* clean (100)-oriented TiN surface, reaction [C4H9S]* + MoO2Br2 → Br* + [C4H9S]MoO2Br* at a full inhibitor layer of butanethiol (bound by BuSH → C4H9S* + ½ H2; 5.6 per nm²), less one molecule per cell,, 1.78 nm² supercell: rev-vdW-DF2//r2SCAN+rVV10 (remark: not checked against measurements; a higher saddle may lie on the way; from a constrained structure, not a true saddle; the reference layer relaxed to a lower form; the top may be a constrained point on the way into the layer) transition-state energy (relative to the separated reactants) 0.26 eV
* amorphous SiO<sub>2</sub> with 4.1 OH/nm², reaction O-H* + HfCpCl3 → O-HfCl3* + CpH (HfCpCl3 = trichloro(cyclopentadienyl)hafnium) at a full inhibitor layer of bis(dimethylamino)dimethylsilane (bound by SiMe2(NMe2)2 + H* → SiC4H12N* + C2H7N; 2.1 per nm²), 1.45 nm² supercell: optB88-vdW//r2SCAN+rVV10 (remark: not checked against measurements; an unconfirmed saddle; one patch of a glass that a learned potential made; the slab has a lower form) transition-state energy (relative to the separated reactants) 1.10 eV, activation barrier (from the adsorbed state) 2.10 eV, shift of the transition-state energy by the inhibitor (inhibited less uninhibited surface, each at its best site) 1.18 eV
* amorphous HfO<sub>2</sub> with 6.7 OH/nm², reaction O-[C6H15Si]* + HfCp(NMe2)3 → O-Hf(C5H5)(NMe2)2* + [C6H15Si]NMe2 (HfCp(NMe2)3 = (cyclopentadienyl)tris(dimethylamido)hafnium) at a full inhibitor layer of butyl(dimethylamino)dimethylsilane (bound by SiMe2(nBu)(NMe2) + H* → SiC6H15* + C2H7N; 2.5 per nm²), 1.19 nm² supercell: ωB97M-V//r2SCAN+rVV10 (remark: not checked against measurements; from a constrained structure, not a true saddle; one patch of a glass that a learned potential made) transition-state energy (relative to the separated reactants) 3.22 eV, activation barrier (from the adsorbed state) 4.10 eV
* clean (0001) surface of ruthenium, reaction HBpin → B(pin)* + H* (HBpin = pinacolborane), 1.01 nm² supercell: rev-vdW-DF2//r2SCAN+rVV10 (remark: r2SCAN+rVV10 missed its lab check on barriers; a higher saddle may lie on the way) transition-state energy (relative to the separated reactants) -1.52 eV, largest barrier from a minimum on the path itself 0.03 eV
* clean (110) surface of molybdenum, reaction Mo(NtBu)2(NMe2)2 → Mo(NtBu)(NMe2)2* + NtBu* (Mo(NtBu)2(NMe2)2 = bis(tert-butylimido)bis(dimethylamido)molybdenum) at a full inhibitor layer of bis(dimethylamino)dimethylsilane (bound by SiMe2(NMe2)2 → SiC6H17N2* + ½ H2; 2.0 per nm²), 1.54 nm² supercell: rev-vdW-DF2//r2SCAN+rVV10 (remark: not checked against measurements; from a constrained structure, not a true saddle; its electronic state is in doubt) transition-state energy (relative to the separated reactants) 5.79 eV, activation barrier (from the adsorbed state) 6.45 eV, shift of the transition-state energy by the inhibitor (inhibited less uninhibited surface, each at its best site) 9.99 eV
* amorphous TiO<sub>2</sub> with 4.1 OH/nm², reaction [C5H7O2]* + Hf(NMe2)4 → NMe2* + [C5H7O2]Hf(NMe2)3* (Hf(NMe2)4 = tetrakis(dimethylamido)hafnium) at a full inhibitor layer of acetylacetone (enol) (bound by Hacac + OH* → C5H7O2* + H2O; 2.0 per nm²), less one molecule per cell,, 1.46 nm² supercell: optB88-vdW//r2SCAN+rVV10 (remark: not checked against measurements; from a constrained structure, not a true saddle; one patch of a glass that a learned potential made) transition-state energy (relative to the separated reactants) -0.56 eV, activation barrier (from the adsorbed state) 1.35 eV
* clean (110) surface of tungsten, reaction Ru(EtCp)2 → C14H17Ru* + H* (by C-H scission; Ru(EtCp)2 = bis(ethylcyclopentadienyl)ruthenium) at a full inhibitor layer of aniline (bound by aniline → C6H6N* + ½ H2; 2.0 per nm²), less one molecule per cell,, 1.48 nm² supercell: r2SCAN+rVV10 (remark: not checked against measurements) transition-state energy (relative to the separated reactants) -2.94 eV, activation barrier (from the adsorbed state) 0.41 eV, shift of the transition-state energy by the inhibitor (inhibited less uninhibited surface, each at its best site) 1.08 eV, reaction energy (from the separated reactants to the adsorbed products) -3.91 eV
* amorphous Hf2Si2O5N2, reaction Hf-N + NH3 → Hf-NH2 + H-N of one molecule with one Hf-N bond, mean over 3 typical bonds: PBE0-D3(BJ) on r2SCAN+rVV10 geometries (remark: barely checked against measurements; a learned potential made the glass; probably about 0.2 eV too low, to judge by coupled cluster on molecules; the search is unsure in glasses with a metal; at some sites the attacked bond doesn't fully break; at some sites a higher saddle may lie on the way; at some sites it includes a lasting rearrangement of the glass) transition-state energy (relative to the free gas and the empty glass) 1.72 eV